DFT results

Crystal; Space group; System; Functional; c-axis resistivity–mean free path product [10⁻¹⁶ Ω m²]
Sr2CaAl3; P4/mmm, No. 123; -; DFT (r2SCAN); 19.40
TiMoAl; P63/mmc, No. 194; in the unit cell of TiNbAl; DFT (r2SCAN); 18.18
Cu2Ga2Al; P-3m1, No. 164; -; DFT (r2SCAN); 8.627
Ta2CO; P3m1, No. 156; in the unit cell of Ta2CN; DFT (r2SCAN); 86.52
YAg3P; P4mm, No. 99; in the unit cell of YPt3P; DFT-PBEsol; 17.53
Zr4RhGa; I422, No. 97; -; DFT (r2SCAN); 9.689
BaIrTe; P-6m2, No. 187; -; DFT-PBEsol; 57.64
BaAl2AuZn; I4mm, No. 107; -; DFT (r2SCAN); 22.31
CuTiSn; P63mc, No. 186; -; DFT (r2SCAN); 10.71
Ti4CuZn; P4/mmm; -; DFT (r2SCAN); 20.88
CV2; P-3m1, No. 164; -; optB86b-vdW; 21.51
Ti4RuAg; P4/mmm; -; DFT (r2SCAN); 37.33